Simulation summary

crystal & symmetry & functional & result \\
\hline
tin vanadium oxide Sn2VO6 & P42/mnm & r2SCAN+U+rVV10 & net magnetization 0.00 μ_B/atom \\
calcium gallium antimonide CaGaSb2 & Pbam & r²SCAN & formation energy -0.60 eV/atom \\